Computed values

formula	functional	remark	helper's saddle energy on nitride [eV]	helper's saddle energy on oxide [eV]
HF/TFA (250 °C, 5000 Pa)	B3LYP-D3(BJ)	the pressure is the additive's, beside 1,000 Pa of HF	-0.46	0.26